Computed values

Compound  Symmetry  Case  Functional  Remark  Result
cubic Cu₂AgSn  Fm3̄m  -  rSCAN  -  density of electronic states g(E) within roughly 0.2 eV on either side of the Fermi level 0.208 states/eV per atom; Fermi velocity averaged over the Fermi surface 12.88 10⁵ m/s
monoclinic Hf₂Ti₂CN₃  Cm  -  DFT-r2SCAN  -  density of electronic states g(E) within roughly 0.2 eV on either side of the Fermi level 0.349 states/eV per atom
SrCa6Pb  P4/mmm  -  DFT-PBE  doubtful: the k-mesh, or the interpolation on it, may be too coarse  density of electronic states g(E) within roughly 0.2 eV on either side of the Fermi level 0.860 states/eV per atom
In4PSb3  P3m1  +1.6% biaxial strain in the (0001) plane  DFT-PBEsol  -  density of electronic states g(E) within roughly 0.2 eV on either side of the Fermi level 0.060 states/eV per atom; strain energy 4.807 meV atom⁻¹; mean biaxial stress (tension positive) 1.457 GPa
Hf2ZrSe4Te2  P3m1  +2% biaxial strain in the (0001) plane  WC  -  density of electronic states g(E) within roughly 0.2 eV on either side of the Fermi level 0.208 states/eV per atom
Mn  Im-3m  -  DFT-PBE  not the ground state  density of electronic states g(E) within roughly 0.2 eV on either side of the Fermi level 2.055 states/eV per atom; Fermi velocity averaged over the Fermi surface 2.605 10⁵ m/s; spin polarization near the Fermi level 53.41 %; elastic stiffness coefficient c11 262.3 GPa; elastic stiffness coefficient c12 239.4 GPa; elastic stiffness coefficient c44 141.7 GPa
cubic Nb₄CN₃  Pm3̄m  -  DFT (LDA)  -  density of electronic states g(E) within roughly 0.2 eV on either side of the Fermi level 0.500 states/eV per atom
orthorhombic CSi₂  Imm2  -  DFT-PBEsol  -  density of electronic states g(E) within roughly 0.2 eV on either side of the Fermi level 0.133 states/eV per atom
Fe4Ni  I4/mmm  -  DFT (LDA)  -  density of electronic states g(E) within roughly 0.2 eV on either side of the Fermi level 1.280 states/eV per atom; spin polarization near the Fermi level -44.19 %; maximum site-projected spin moment 2.586 μ_B
rhombohedral GST124  R3̄m  (0001)-plane biaxial strain: +0.5%  DFT-r2SCAN  doubtful  density of electronic states g(E) within roughly 0.2 eV on either side of the Fermi level 0.322 states/eV per atom
hexagonal TaGe  P6₃/mmc  -  PW91  -  density of electronic states g(E) within roughly 0.2 eV on either side of the Fermi level 0.901 states/eV per atom; Fermi velocity averaged over the Fermi surface 3.758 10⁵ m/s
cubic tungsten triselenide  Pm3̄m  -  r²SCAN+D3(BJ)  -  density of electronic states g(E) within roughly 0.2 eV on either side of the Fermi level 0.692 states/eV per atom; energy relative to the P4̄21m phase 261.3 meV atom⁻¹
tetragonal HfAg  P4/nmm  -  AM05  -  density of electronic states g(E) within roughly 0.2 eV on either side of the Fermi level 0.535 states/eV per atom; Fermi velocity averaged over the Fermi surface 4.615 10⁵ m/s
tetragonal PbSiGe₂  P4̄m2  -  revPBE  -  density of electronic states g(E) within roughly 0.2 eV on either side of the Fermi level 0.102 states/eV per atom
BaAl2PbO6  P4/mmm  -  r²SCAN+rVV10  -  density of electronic states g(E) within roughly 0.2 eV on either side of the Fermi level 0.486 states/eV per atom
In4As3N  P-43m  -  optB86b-vdW  doubtful  density of electronic states g(E) within roughly 0.2 eV on either side of the Fermi level 0.105 states/eV per atom
trigonal W₂Mo  P3̄m1  ε_biax = +3% in the (0001) plane, all other strains zero  SCAN  -  density of electronic states g(E) within roughly 0.2 eV on either side of the Fermi level 0.455 states/eV per atom; Fermi velocity averaged over the Fermi surface 8.044 10⁵ m/s
Mg3Cu3Bi4  P-43m  -  DFT-PBE  -  density of electronic states g(E) within roughly 0.2 eV on either side of the Fermi level 0.443 states/eV per atom
trigonal HfMoCN  P3m1  -  PW91  -  density of electronic states g(E) within roughly 0.2 eV on either side of the Fermi level 0.358 states/eV per atom; Fermi velocity averaged over the Fermi surface 3.541 10⁵ m/s
WMoP3Sb  Cm  -  DFT-PBEsol  -  density of electronic states g(E) within roughly 0.2 eV on either side of the Fermi level 0.179 states/eV per atom
hexagonal Au₂In  P6₃/mmc  -  DFT-PBEsol  -  density of electronic states g(E) within roughly 0.2 eV on either side of the Fermi level 0.243 states/eV per atom
tetragonal MnPdCo₂  P4mm  -  DFT-PBEsol  -  density of electronic states g(E) within roughly 0.2 eV on either side of the Fermi level 1.266 states/eV per atom; spin polarization near the Fermi level -27.18 %; maximum site-projected spin moment 3.248 μ_B
tetragonal LaPd₂Ge₂  I4/mmm  cell parameters taken from LaNi₂Ge₂  DFT-PBEsol  -  density of electronic states g(E) within roughly 0.2 eV on either side of the Fermi level 0.519 states/eV per atom
Hf4AlGeC2  P-6m2  on the lattice of Ti4AlGeC2  AM05  -  density of electronic states g(E) within roughly 0.2 eV on either side of the Fermi level 0.340 states/eV per atom